Simulation summary

[harmonic transition-state theory on rev-vdW-DF2] reaction Co(acac)3* → Co(CH3C(O)CHC(CH2)O)(acac)2* + H* on Co/Si-terminated CoSi(100) precovered with 2.6 CH3 per nm², 1.56 nm² cell, acac: acetylacetonate (remark: this method missed its lab check on clean surfaces' barriers; any barrier to entering the layer is left out; may be too fast, as any rise to the separated fragments isn't counted): log10 of the reactive uptake coefficient at 300 °C, excluding site blocking by the layer = 0.0
[harmonic transition-state theory on rev-vdW-DF2] the reaction AlCl3* → AlCl2* + Cl* on Al-terminated RuAl(100) precovered with 2.5 acac per nm², 1.61 nm² cell, acac: acetylacetonate (remark: this method missed its lab check on clean surfaces' barriers; the saddle has no imaginary mode on a rigid slab; any barrier to entering the layer is left out; may be too fast, as any rise to the separated fragments isn't counted): log10 of the reactive uptake coefficient at 300 °C, excluding site blocking by the layer = 0.0
[harmonic transition-state theory on rev-vdW-DF2] the reaction ScBr3* → ScBr2* + Br* on Al/Sc-terminated Al3Sc(111) precovered with 8.6 CH3 per nm², 1.16 nm² cell (remark: this method missed its lab check on clean surfaces' barriers; the barrier may be too high, as the path starts above the reactants' lowest state; the saddle has no imaginary mode on a rigid slab; may be too fast, as any rise to the separated fragments isn't counted): log10 of the reactive uptake coefficient at 300 °C, excluding site blocking by the layer = -8.6
[harmonic transition-state theory on r2SCAN+rVV10//rev-vdW-DF2] the reaction TiCpCl3* → TiCpCl2* + Cl* on Al-terminated γ-TiAl(110) precovered with 6.6 H per nm², 1.37 nm² cell (remark: the same calculation in rev-vdW-DF2 missed its lab check on clean surfaces' barriers; the energy of spin polarization is rev-vdW-DF2's; counts from the reactant's rearranged layer; the top may be too high, as its layer is in a higher form than the reactant's; the slab's lower magnetic state isn't used; may be too fast, as any rise to the separated fragments isn't counted): log10 of the reactive uptake coefficient at 300 °C, excluding site blocking by the layer = 0.0